We ran r²SCAN on Sc2PtAl (Pmm2) and found that its unscreened plasma frequency is 3.82 eV, its root mean square (RMS) electron velocity on the Fermi surface is 5.38 ×10⁵ m/s, its resistivity–mean free path product (ρλ) is 18.7 ×10⁻¹⁶ Ω m², its smallest intraband plasma frequency is 2.06 eV, its ħω_p (max) is 5.22 eV and its resistivity scaling figure of merit ρλ for the best axis is 10.9 ×10⁻¹⁶ Ω m².

When C2H6O (#7) is calculated with r²SCAN+rVV10, the electron DOS mass mde is 4.5 m₀, the conduction band effective density of states Nc at 300 K is 2.4e+20 cm^-3, the splitting between the lowest and second-lowest conduction bands is 0.22 eV, the hole mass is 7.5 m₀, the valence band DOS mass is 9.1 m₀ and the effective valence band density of states (300 K) is 6.9e+20 cm^-3.